DFT results

WMoSSe3 (space group P2/m, monoclinic), freestanding sheet, 2 ML by optB88-vdW → conduction band minimum below the vacuum level 4.1 eV
Ge2Bi2Se5 (space group P-3m1, trigonal), freestanding sheet, 2 ML by r²SCAN+rVV10 → conduction band minimum below the vacuum level 4.8 eV
LiLuSTe(11-20) (space group P3m1, trigonal), film thickness 8.2 Å by HISS+SOC → conduction band minimum below the vacuum level 2.6 eV
Hf5SSe8Te (space group Cm, monoclinic), freestanding sheet, 1-layer slab by vdW-DF-cx → conduction band minimum below the vacuum level 5.0 eV
Cs2AgCl(0 0 1) (space group Cmcm, orthorhombic), film thickness 9.8 Å by AM05 → conduction band minimum below the vacuum level 1.1 eV
LaLu2AlO6 (space group Pmn21), (110) surface, 9.3 Å film by r²SCAN → conduction band minimum below the vacuum level 1.5 eV
Zr4S7Se (space group Cm), sheet, 3 layers by r²SCAN → conduction band minimum below the vacuum level 5.3 eV
Rb3Mn2Br7(1 0 0) (space group I4/mmm, tetragonal), film thickness 7.9 Å by r²SCAN+rVV10 (remark: not the ground state) → conduction band minimum below the vacuum level 2.8 eV
CdHgTe2(11-20) (space group P3m1, trigonal), film thickness 6.9 Å by HSE → conduction band minimum below the vacuum level 3.7 eV
Cs5HBr4(1 0 0) (space group I4/mmm, tetragonal), film thickness 10.1 Å by GGA-PBEsol → conduction band minimum below the vacuum level 1.3 eV
ScTlGeCl6(11-20) (space group P312, trigonal), film thickness 10.0 Å by HSE → conduction band minimum below the vacuum level 3.0 eV
Cs2Rb2OAt2(1 0 0) (space group I4/mmm, tetragonal), film thickness 11.3 Å by GGA-PBEsol → conduction band minimum below the vacuum level 1.9 eV
CaSnTeO6 (space group P312), (11-20) surface, 5.3 Å film by r²SCAN+D3(BJ)-ATM → conduction band minimum below the vacuum level 5.0 eV
In2O3(11-20) (space group R-3, rhombohedral), film thickness 8.3 Å by r²SCAN+D3(BJ)-ATM → conduction band minimum below the vacuum level 5.4 eV [observed: In2O3 (Ia-3): electron affinity = 4.5 eV]
Ga3As2Sb(1 1 0) (space group Cmc2_1, orthorhombic), film thickness 4.0 Å by LDA → conduction band minimum below the vacuum level 3.8 eV
BaAg2SnS2Se2(1 0 0) (space group C2, monoclinic), film thickness 8.2 Å by r²SCAN+SOC → conduction band minimum below the vacuum level 3.8 eV
Ga2AlB2P5(0 1 0) (space group Cm, monoclinic), film thickness 7.1 Å by LDA → conduction band minimum below the vacuum level 4.7 eV
LiO2Cl, bromine at the chlorine position (Br_Cl) in a sheet, 1 in every 8 substituted by r²SCAN (remark: doubtful) → conduction band minimum below the vacuum level 2.1 eV
Sc3Ga2N5(0 1 0) (space group Immm, orthorhombic), film thickness 4.4 Å by HSE → conduction band minimum below the vacuum level 2.2 eV
ilmenite NiTiO3 (space group R-3), (11-20) surface, 10.0 Å film by r²SCAN (remark: not the ground state) → conduction band minimum below the vacuum level 5.0 eV
Ga4AlAs4Sb(11-20) (space group R3m, rhombohedral), film thickness 8.1 Å by optPBE-vdW → conduction band minimum below the vacuum level 4.1 eV
Sn2HgS3 (space group I4/mmm), (110) surface, 11.5 Å film by GGA-PBEsol → conduction band minimum below the vacuum level 4.2 eV
BeTl2SiTe4(1 0 0) (space group I-42m, tetragonal), film thickness 12.5 Å by GGA-PBEsol → conduction band minimum below the vacuum level 4.8 eV
PtTe2 (space group C2/m), sheet, 1 layer by LDA → conduction band minimum below the vacuum level 4.4 eV
scheelite-type NdAsO4(0 0 1), film thickness 5.7 Å by HSE → conduction band minimum below the vacuum level 3.0 eV
MgSO4(1 0 0) (space group I4_1/amd, tetragonal), film thickness 9.9 Å by LDA → conduction band minimum below the vacuum level 2.6 eV
CaBiS2Br(0 1 0) (space group C2/m, monoclinic), film thickness 6.0 Å by HSE → conduction band minimum below the vacuum level 3.7 eV
RbSb(0 0 1) (space group P2_12_12_1, orthorhombic), film thickness 19.1 Å by HSE → conduction band minimum below the vacuum level 1.2 eV
CsHO(1 0 0) (space group Pnma, orthorhombic), film thickness 6.6 Å by r²SCAN → conduction band minimum below the vacuum level 0.5 eV
CsTl2NbTe4 (space group I-42m), (100) surface, 12.3 Å film by r²SCAN → conduction band minimum below the vacuum level 4.0 eV
GaSb (space group P42/mnm), (001) surface, 4.3 Å film by vdW-DF-cx → conduction band minimum below the vacuum level 3.8 eV [observed: GaSb (zinc blende, F-43m): electron affinity = 4.06 eV]
GaSiO3(10-11) (space group P-31m, trigonal), film thickness 10.1 Å by r²SCAN → conduction band minimum below the vacuum level 3.5 eV